r2SCAN meta-GGA predicts that orthorhombic Ca2Pd3Al5 (space group No. 72) has an average QTAIM atomic volume of Ca of 13.8 Å³, an average QTAIM atomic volume of Pd of 31.0 Å³ and an average QTAIM atomic volume of Al of 13.6 Å³.